compound & space group & functional & remark & mixing energy relative to PbSn₂HgTe₄ and PbMg₂HgTe₄ in the P2/m structure [meV per atom] \\
\hline
PbMgSnHgTe₄ & #10 & r2SCAN & doubtful: the cell and its end members may not have kept one structure & 17.24 \\